[HSE06] RbNaZn2P2 (P-3m1), vacant rubidium site: ε(0/1−) − Ev = 0.04 eV, Ec − ε(0/1−) = 1.57 eV
[PBE0] HZO (Pc), defect pair of magnesium substituting for hafnium and gallium substituting for hafnium, ordered alloy (remark: the host may rearrange around Ga_Hf–Mg_Hf(-1)): ε(1−/3−) − Ev = 1.85 eV